Calculated properties

With r2SCAN ΔSCF on HSE06 geometries, we obtain for an O atom (bonded to 2 Si at 1.63 Å with an angle of 130°; 0.1 Å into the amorphous Hf0.5Zr0.5O2 from the interface) in a stack of amorphous Hf0.5Zr0.5O2 on amorphous SiO2 (remark: atoms' shifts narrowly missed their lab check; one small model of the interface) a ΔBE(O 1s) vs. the amorphous Hf0.5Zr0.5O2 interior mean of 1.65 eV.
Calculations on an O atom (bonded to 2 Si at 1.62 to 1.64 Å with an angle of 140°; 2.6 Å from the defect's centre; 5.1 Å into the amorphous SiO2 from the interface) at an O vacancy (charge 0; 5.6 Å into the amorphous SiO2 from the interface) in a stack of SiO2 on (111)-oriented Si with r2SCAN ΔSCF on HSE06 geometries (remark: atoms' shifts narrowly missed their lab check; one small model of the interface) yield an O 1s binding energy shift with respect to the same atom without the defect of -0.33 eV.
With PBEsol ΔSCF on HSE06 geometries, we obtain for an O atom (bonded to 1 Al at 1.72 Å, 1 Zn at 1.87 Å and 1 In at 2.08 Å; 3.1 Å from the defect's centre; 2.0 Å into the amorphous InGaZnO4 from the interface) at an O vacancy with added 2 F (charge 0; 0.5 Å into the amorphous Al2O3 from the interface) in a stack of amorphous Al2O3 on an amorphous InGaZnO4 substrate (remark: atoms' shifts narrowly missed their lab check; one small model of the interface; includes a wider rearrangement of the stack; atoms move off their sites) an O 1s binding energy shift with respect to the same atom without the defect of 0.97 eV, an initial-state component of the O 1s CLS vs. the same atom in the defect-free cell of 0.90 eV and an O 1s ΔBE, final-state part (with defect minus without, same atom) of 0.07 eV.
Calculations on an O atom (of a hydroxyl; neighbours Zn at 2.01 Å (which has 4 O), In at 2.14 Å (6 O), In at 2.54 Å (6 O); H at 0.981 Å; 0.98 Å from the defect) at interstitial H (charge -1; as a hydroxyl; nearest metals Zn at 2.5 Å, In at 2.7 Å, Zn at 2.7 Å, In at 3.0 Å and Ga at 3.1 Å) in amorphous In-Ga-Zn oxide (In:Ga:Zn = 2:2:1) with HSE06 ΔSCF on r2SCAN geometries (remark: a learned potential made the glass; metals trap two of the electrons, and in HSE06 such forms are almost never as stable as charge +1; without the cell's charged background, about 0.2 eV higher per unit of positive charge) yield an O 1s core-level binding energy shift relative to the O average in the defect-free film of 1.37 eV.
Calculations on an O atom (neighbours Ga at 1.89 Å (which has 4 O), Zn at 1.97 Å (4 O), Ga at 2.01 Å (5 O), In at 2.23 Å (5 O); 3.13 Å from the defect) at an O vacancy (charge +2; the missing O was bonded to 2 In and 1 Zn; nearest metals In at 2.2 Å, In at 2.5 Å, Zn at 2.7 Å, Ga at 3.4 Å and Ga at 3.5 Å) in amorphous mixed oxide of indium, gallium and zinc in the atomic proportions 1:3:2 with HSE06 ΔSCF on r2SCAN geometries (remark: not checked against measurements; a learned potential made the glass; includes a lasting rearrangement of the glass; without the cell's charged background, about 0.2 eV higher per unit of positive charge) yield an O 1s core-level binding energy shift relative to the O average in the defect-free film of 0.78 eV.
Calculations on an O atom (bonded to 2 Si at 1.64 to 1.65 Å with an angle of 167°; 2.6 Å into the amorphous SiO2 from the Si/SiO2 interface at the channel's lower face) in a stack of ZrO2 on SiO2/Si(001) with HSE06 ΔSCF (remark: atoms' shifts narrowly missed their lab check; one small model of the interface) yield an O 1s CLS (ref. mean BE inside a-SiO2 on the upper channel surface) of 0.20 eV.
Calculations on an O atom (neighbours In at 2.07 Å (which has 6 O), In at 2.07 Å (5 O), In at 2.11 Å (6 O)) in amorphous In-Zn oxide (In:Zn = 5:1) (defect-free, quenched sample 1) with HSE06 ΔSCF on r2SCAN geometries (remark: not checked against measurements; a learned potential made the glass) yield an O 1s core-level binding energy shift relative to the O average in the defect-free film of -0.34 eV.
With r2SCAN ΔSCF, we obtain for an O atom (neighbours Ga at 1.89 Å (which has 5 O), Zn at 2.08 Å (5 O), In at 2.10 Å (6 O), In at 2.26 Å (6 O)) in amorphous mixed oxide of indium, gallium and zinc in the atomic proportions 4:2:3 (undefected host, quenched structure no. 4) (remark: not checked against measurements; a learned potential made the glass) an O 1s core-level binding energy shift relative to the O average in the defect-free film of -0.43 eV.
Calculations on an added O atom (bonded to 6 Ti at 2.19 to 2.24 Å; 4.3 Å into the electrode from the electrode's outer plane) at O on N's site (4.3 Å into the electrode from the electrode's outer plane) in a stack of TiN(001)/a-HfO2/TiN(001) stack with 5.2 extra O atoms per nm² with r2SCAN ΔSCF (remark: atoms' shifts narrowly missed their lab check; one small model of the interface; the stack has a lower, rebuilt form; the shift's zero is unsure by a few tenths of an eV; includes this model's interface dipole) yield an O 1s XPS chemical shift from the mean binding energy 3–5.5 Å from the metal electrode in defect-free amorphous HfO2 of 1.48 eV.
With r2SCAN ΔSCF, we obtain for an O atom (neighbours Zn at 1.97 Å (which has 4 O), Zn at 2.00 Å (4 O), In at 2.03 Å (5 O); 2.81 Å from the defect) at an O vacancy (charge 0; the missing O was bonded to 1 In, 2 Ga and 1 Zn; nearest metals Ga at 1.6 Å, Ga at 1.7 Å, Zn at 1.8 Å, In at 2.8 Å and Ga at 3.2 Å) in amorphous mixed oxide of indium, gallium and zinc in the atomic proportions 1:3:6 (remark: not checked against measurements; a learned potential made the glass) an O 1s core-level binding energy shift relative to the O average in the defect-free film of -0.69 eV.
With LAK ΔSCF on r2SCAN geometries, we obtain for an O atom (neighbours Ga at 1.86 Å (which has 4 O), Zn at 1.95 Å (4 O), In at 2.04 Å (5 O); 2.72 Å from the defect) at interstitial H (charge -1; as H on metal; nearest metals Ga at 1.7 Å, Zn at 1.7 Å, Zn at 3.4 Å, In at 3.6 Å and Zn at 3.6 Å) in a-InGaZnO4 at a low density of 4.75 g/cm³ (remark: not checked against measurements; a learned potential made the glass; usually not the lowest form at this charge; without the cell's charged background, about 0.2 eV higher per unit of positive charge) an O 1s core-level binding energy shift relative to the O average in the defect-free film of -0.69 eV.
With RPBE ΔSCF on r2SCAN+rVV10 geometries, we obtain for an O atom (in C3H9OSi; bonded to Si, and to 2 Al and Ru of the surface) of reacted SiMe3(OMe) (split into C3H9OSi (on Al and Ru) and CH3 (on Al and Ru)) on bare RuAl(110) (coverage 1.00 per nm²) (remark: not checked against measurements; other products may be lower) a core-level O 1s binding-energy shift (relative to O bonded to C and Si in gaseous SiMe3(OMe), after adding the adsorbate-free surface's work function) of -1.62 eV.
Calculations on O-site As (As(O)) in m-hafnium dioxide (charge +1, on the O site with 3 Hf at 2.04 to 2.14 Å, atom: O with 1 As at 1.98 Å and 3 Hf at 2.09 to 2.21 Å, 2.0 Å from the defect) with PBEsol ΔSCF on r2SCAN geometries (remark: such values missed their lab check) yield an O 1s XPS chemical shift vs. the equivalent site in the defect-free crystal of 0.91 eV and an O 1s BE shift referenced to the mean over O sites in the pristine host of 0.68 eV.
With r2SCAN ΔSCF, we obtain for an O atom (neighbours Ga at 1.85 Å (which has 4 O), Ga at 1.90 Å (3 O), Ga at 1.93 Å (4 O); 2.2 Å from the defect) at an O vacancy (charge 0; the missing O was bonded to 4 Ga; nearest metals Ga at 1.8 Å, Ga at 2.1 Å, Ga at 2.3 Å, Ga at 2.3 Å and Ga at 3.2 Å) in non-crystalline In-Ga oxide of metal composition In:Ga = 1:2 (remark: not checked against measurements; a learned potential made the glass) an O 1s core-level binding energy shift relative to the O average in the defect-free film of 0.58 eV.
With r2SCAN ΔSCF on HSE06+D3(BJ) geometries, we obtain for an O atom (bonded to 2 Hf at 1.92 to 1.97 Å with an angle of 136°; 6.6 Å into the amorphous HfO2 from the interface) in a stack of amorphous HfO2 on monolayer MoS2 (remark: atoms' shifts narrowly missed their lab check; one small model of the interface) a ΔBE(O 1s) vs. the amorphous HfO2 interior mean of -0.49 eV.
Calculations on an O atom (bonded to Ti of the surface) of reacted N2O (split into N2 (on Ti) and O (on Ti)) on bare TiN(100) (coverage 0.86 per nm²) with PBEsol ΔSCF on r2SCAN+rVV10 geometries (remark: not checked against measurements; other products may be lower) yield a chemical shift of the oxygen 1s binding energy relative to oxygen bonded to nitrogen in N2O vapour, corrected by adding the work function of the adsorbate-free surface of -9.83 eV.